Within r²SCAN, TaWMo (Fmm2) is found to have a perceptual lightness L* of 80, a color coordinate a* of 2, a CIE b* of 0.00 and a C* (CIELAB color) of 2.
NiPd4Au (Pmmm) was studied in r²SCAN, where its perceptual lightness L* equals 84, its color coordinate a* equals 1, its CIE b* equals 4 and its C* (CIELAB color) equals 4.
Hf2Pt9Zn (P4/mmm) was studied in r²SCAN, where its perceptual lightness L* equals 82, its color coordinate a* equals -1, its CIE b* equals 0.00 and its C* (CIELAB color) equals 1.
Hf5AuSb3 (P63/mcm) was studied in r²SCAN, where its perceptual lightness L* equals 77, its color coordinate a* equals -1, its CIE b* equals 6 and its C* (CIELAB color) equals 6.
YNi2Zn2 (I4/mmm) was studied in r²SCAN, where its perceptual lightness L* equals 81, its color coordinate a* equals 1, its CIE b* equals 5 and its C* (CIELAB color) equals 5.
Within r²SCAN, Sc3NS2 (P-3m1) is found to have a perceptual lightness L* of 56, a color coordinate a* of 20, a CIE b* of 25 and a C* (CIELAB color) of 32.
Within r²SCAN, SrPdCuSb2 (I-4m2) is found to have a perceptual lightness L* of 73, a color coordinate a* of 2, a CIE b* of -6 and a C* (CIELAB color) of 6.
SrNiAgGe2 (I-4m2) was studied in r²SCAN, where its perceptual lightness L* equals 69, its color coordinate a* equals -2, its CIE b* equals -9 and its C* (CIELAB color) equals 10.
Within r²SCAN, Ti2Ir9Zn (P4/mmm) is found to have a perceptual lightness L* of 83, a color coordinate a* of -1, a CIE b* of -3 and a C* (CIELAB color) of 3.
Pd2Ge3 (Pnma) was studied in r²SCAN, where its perceptual lightness L* equals 81, its color coordinate a* equals 0.00, its CIE b* equals 1 and its C* (CIELAB color) equals 1.
Within r2SCAN+rVV10, SrSnSb (P4/nmm) is found to have a perceptual lightness L* of 72, a color coordinate a* of 1, a CIE b* of 11 and a C* (CIELAB color) of 11.
MnP-type FeAs (Pnma) was studied in r²SCAN, where its perceptual lightness L* equals 78, its color coordinate a* equals -1, its CIE b* equals 2 and its C* (CIELAB color) equals 2.
Within r²SCAN, BaScF6 (R-3m) is found to have a perceptual lightness L* of 14, a color coordinate a* of 1, a CIE b* of -6 and a C* (CIELAB color) of 6.
Within r²SCAN, KRh2SbP (I4mm) is found to have a perceptual lightness L* of 72, a color coordinate a* of -10, a CIE b* of -1 and a C* (CIELAB color) of 10.
Within r²SCAN, Ti2CrPtN (P4/mmm) is found to have a perceptual lightness L* of 76, a color coordinate a* of -1, a CIE b* of 1 and a C* (CIELAB color) of 1.
Within r²SCAN, Ca3Cu9Ga2 (Immm) is found to have a perceptual lightness L* of 82, a color coordinate a* of 4, a CIE b* of 5 and a C* (CIELAB color) of 6.
Within r²SCAN, FeNi4Pt4 (I4/mmm) is found to have a perceptual lightness L* of 87, a color coordinate a* of 0.00, a CIE b* of 3 and a C* (CIELAB color) of 3.
Within r²SCAN, Zr3Rh2IrZn3 (P-62m) is found to have a perceptual lightness L* of 76, a color coordinate a* of -1, a CIE b* of -5 and a C* (CIELAB color) of 5.
Within r²SCAN, Zr3NbAl8 (R3m) is found to have a perceptual lightness L* of 78, a color coordinate a* of 1, a CIE b* of 1 and a C* (CIELAB color) of 2.
HfTa5Nb6 (Immm) was studied in r²SCAN, where its perceptual lightness L* equals 73, its color coordinate a* equals 10, its CIE b* equals -1 and its C* (CIELAB color) equals 10.
Within r²SCAN, Sr2NiAg (Amm2) is found to have a perceptual lightness L* of 79, a color coordinate a* of -2, a CIE b* of 0.00 and a C* (CIELAB color) of 2.
Within r²SCAN, Sc3Pd2Ag3 (P-62m) is found to have a perceptual lightness L* of 79, a color coordinate a* of -1, a CIE b* of 14 and a C* (CIELAB color) of 14.
Li4RhH4 (I4/m) was studied in r²SCAN, where its perceptual lightness L* equals 58, its color coordinate a* equals -3, its CIE b* equals 11 and its C* (CIELAB color) equals 11.
Zr3Ni2RuGa3 (P-62m) was studied in r²SCAN, where its perceptual lightness L* equals 77, its color coordinate a* equals -2, its CIE b* equals -3 and its C* (CIELAB color) equals 3.